Simulation summary

hybrid DFT (HSE06) gives Nb_Ge in thortveitite-type Sc₂Ge₂O₇ (1-in-6 replacement) a theoretical widest DOS gap near the Fermi level E_F of 4.318 eV, a theoretical E_LUMO − E_HOMO of 1.704 eV, a total spin magnetic moment of the cell of 1 Bohr magnetons and a largest local magnetic moment (spin contribution) of 0.467 Bohr magnetons.
DSH predicts that Cl_O (6-fold site) in BaSr₂MgSi₂O₈ (P3̄m1, trigonal) (1-in-24 replacement) (remark: doubtful) has a theoretical widest DOS gap near the Fermi level E_F of 3.925 eV.